Computed values

r2SCAN+rVV10 gives SrPdZrTe3 (P21/m) an interband ε2 (0.5 eV) of 1.9, an interband ε2 (0.75 eV) of 2.1, an interband ε2 (1 eV) of 3.6, an interband ε2 (1.25 eV) of 5.8, an interband ε2 (1.5 eV) of 5.7 and an interband ε2 (2 eV) of 11.

r2SCAN predicts that RhCu5Al6 (Cmmm) has an interband ε2 (0.5 eV) of 72, an interband ε2 (0.75 eV) of 48, an interband ε2 (1 eV) of 34, an interband ε2 (1.25 eV) of 28, an interband ε2 (1.5 eV) of 31 and an interband ε2 (2 eV) of 29.

r2SCAN predicts that Sr2Cu3GaGe4 (P-4m2) has an interband ε2 (0.5 eV) of 57, an interband ε2 (0.75 eV) of 27, an interband ε2 (1 eV) of 16, an interband ε2 (1.25 eV) of 12, an interband ε2 (1.5 eV) of 11 and an interband ε2 (2 eV) of 13.

r2SCAN predicts that Y2ScAg (Imm2) has an interband ε2 (3 eV) of 8.1 and an interband ε2 (5 eV) of 4.4.